Simulation summary

Calculations on the (Sc_Hf + Mg_Hf) complex in polar orthorhombic HfO2 (#29) (charge 0, spin 1/2, about C1 symmetry, nucleus: Sc with 6 O at 2.02 to 2.26 Å, part of the defect, 4.17 Å from the atom with the most spin) with DD-PBE0 on HSE06 geometries (remark: transition-metal guests' couplings missed their lab check; a lower, rearranged state exists; the electron may be partly the host's own) yield an isotropic ⁴⁵Sc hyperfine coupling a of -0.35 MHz and an axial ⁴⁵Sc hyperfine coupling b (A∥ = a + 2b) of 0.46 MHz.
With DFT-HSE06, we obtain for As on N's site next to Sc on Ga's site in wurtzite GaN (P63mc) (charge +2, spin 1, about Cs symmetry, nucleus: Sc with 4 N at 2.04 to 2.26 Å, 1 As at 2.52 Å and 3 Ga at 2.73 Å, part of the defect, 2.52 Å from the atom with the most spin) (remark: transition-metal guests' couplings missed their lab check) an isotropic ⁴⁵Sc hyperfine coupling a of -11.8 MHz and an axial ⁴⁵Sc hyperfine coupling b (A∥ = a + 2b) of -0.74 MHz.
With r2SCAN on HSE06 geometries, we obtain for Sc on Sn's site in rutile SnO2 (P42/mnm) (charge +1, spin 1, about C2v symmetry, nucleus: Sc with 6 O at 2.01 to 2.27 Å, part of the defect, 2.27 Å from the atom with the most spin) (remark: transition-metal guests' couplings missed their lab check) an isotropic ⁴⁵Sc hyperfine coupling a of -12.4 MHz and an axial ⁴⁵Sc hyperfine coupling b (A∥ = a + 2b) of -0.12 MHz.
Calculations on the (Sc_Si + Mg_Si) complex in 4H-SiC (4H polytype, charge 0, spin 3/2, on the hexagonal site of Si and the quasi-cubic site of Si, about Cs symmetry, nucleus: Sc with 4 C at 2.10 to 2.15 Å, part of the defect, 2.1 Å from the atom with the most spin) with DFT-HSE06 (remark: transition-metal guests' couplings missed their lab check; the ground state is unsure) yield an isotropic ⁴⁵Sc hyperfine coupling a of 11.5 MHz and an axial ⁴⁵Sc hyperfine coupling b (A∥ = a + 2b) of 7.66 MHz.
With r2SCAN on HSE06 geometries, we obtain for the (Sc_Hf + La_Hf) complex in HfZrO4 (hafnium zirconium oxide) (#7) (polar orthorhombic phase, Hf and Zr in alternate (001) planes, charge -1, spin 1/2, about C1 symmetry, nucleus: Sc with 7 O at 2.06 to 2.31 Å, part of the defect, 2.1 Å from the atom with the most spin) (remark: transition-metal guests' couplings missed their lab check; this charge is never the stable one) an isotropic ⁴⁵Sc hyperfine coupling a of -17.2 MHz and an axial ⁴⁵Sc hyperfine coupling b (A∥ = a + 2b) of 1.01 MHz.
Calculations on the (Sc_Zr + C_O) complex in baddeleyite (ZrO2) (charge 0, spin 1/2, on the O site with 3 Zr at a mean 2.09 Å, about C1 symmetry, nucleus: Sc with 6 O at 2.07 to 2.26 Å and 1 C at 2.30 Å, part of the defect, 2.3 Å from the atom with the most spin) with DFT-HSE06 (remark: transition-metal guests' couplings missed their lab check; this charge is never the stable one) yield an isotropic ⁴⁵Sc hyperfine coupling a of 1.39 MHz and an axial ⁴⁵Sc hyperfine coupling b (A∥ = a + 2b) of 8.25 MHz.